Calculated properties

Within r²SCAN molecular dynamics, the recoil ejection of Cu from the surface of bare Cu(110) (kick 50° from the outward normal at a random open azimuth to the Cu atom, which has 7 Cu-Cu bonds to the surface and is outermost, 0.72 nm² cell at 0 K, one trajectory after a recoil of 10.89 eV) (remark: may be off, as the trajectory didn't conserve energy well) is found to have a magnetic moment within the Cu's atomic spheres (at 13.96 fs) of 0.00 μB, a magnetic moment within the Cu's atomic spheres (at 28.53 fs) of 0.00 μB, a magnetic moment within the Cu's atomic spheres (at 43.4 fs) of 0.00 μB, a magnetic moment within the Cu's atomic spheres (at 60.38 fs) of 0.00 μB, a magnetic moment within the Cu's atomic spheres (at 79.55 fs) of 0.00 μB and a magnetic moment within the Cu's atomic spheres (at 103.18 fs) of 0.00 μB.